Computed values

HSE06 on r2SCAN geometries gives an O atom (bonded to 1 In, 1 Ga and 1 Zn; 3.25 Å from the defect) at an O vacancy (charge 0; the missing O was bonded to 1 In, 1 Ga and 2 Zn; nearest metals Zn at 1.5 Å, Ga at 2.0 Å, Zn at 2.3 Å, In at 2.9 Å and Ga at 3.3 Å) in amorphous-phase InGaZnO4 (remark: such values missed their lab check; a learned potential made the glass) a C_Q(¹⁷O) of 5.23 MHz.